Calculations on the (010) surface of Na5Cl4Br (space group C2/m) (8.0 Å film) with DFT-HSE06 yield a calculated smallest direct gap of 5.284 eV.